First-principles data

| crystal | case | theory | remark | ΔE, separated reactants → adsorbed products [eV] |
|---|---|---|---|---|
| bare W(110) surface | reaction MoO2Cl2 → MoO2Cl* + Cl* at a full inhibitor layer of butanethiol (bound by BuSH → C4H9S* + ½ H2; 6.1 per nm²), 1.48 nm² cell | r2SCAN+rVV10 | not checked against measurements; the inhibitors move aside, over an unknown barrier | -1.21 |